DFT results

Crystal; Symmetry; Functional; Result
Nb2MoZn; P4/mmm; r²SCAN; bulk modulus 184 GPa
Ti2Co3Sn; P-3m1; r²SCAN; "mean Bader charge (Ti) 1.35 e; mean Bader charge (Co) -0.86 e; mean Bader charge (Sn) -0.11 e"
LaScIn; P4/nmm; r²SCAN; "nearest neighbours (Sc–In) 3.05 Å; nearest neighbours (La–In) 3.43 Å"
ordered Rb0.5Na1.5S; C2/m; r2SCAN+rVV10; "energy above hull 70 meV/atom; cohesive energy 2.94 eV/atom; density 2.49 g/cm³"